LDA run on Ga2Al3Sb5 (Cm), neutral Sb vacancy (site 2 of 5), 30-atom cell, from the pure elements finished: formation energy = 3.28 eV
LDA run on ScInGaN3 (P3m1), neutral In on the Ga site (In_Ga), 24-atom simulation cell, with respect to the elemental phases (remark: doubtful: it includes the strain energy of another functional's geometry) finished: formation energy = 0.47 eV
PET-OMat-S (machine-learned potential) run on Ca2ZnN2 (I4/mmm), neutral Zn vacancy (V_Zn), 25-atom simulation cell, with respect to the elemental phases finished: formation energy = 3.57 eV
SevenNet-0 (machine-learned potential) run on In2AlP3 (P3m1), neutral F interstitial, 24-atom cell, from the pure elements finished: formation energy = -2.72 eV
SevenNet-0 (machine-learned potential) run on GeS2, neutral Ge on the S site (Ge_S) in a sheet, 36-atom host supercell, S-rich regime finished: formation energy = 1.57 eV
LDA run on GaAlNAs (P3m1), neutral As on the Ga site (As_Ga), 36-atom simulation cell, with respect to the elemental phases (remark: doubtful: it includes the strain energy of another functional's geometry) finished: formation energy = 1.80 eV
GGA-PBE run on Sn4Ge2Se3Te3 (P3m1), neutral Te vacancy (V_Te) (site 3 of 3), 36-atom simulation cell, with respect to the elemental phases (remark: doubtful: it includes the strain energy of another functional's geometry) finished: formation energy = 2.05 eV
MACE-MPA-0 (machine-learned potential) run on In2AlP2As (P-3m1), neutral P on the As site (P_As), 24-atom simulation cell, with respect to the elemental phases finished: formation energy = 0.06 eV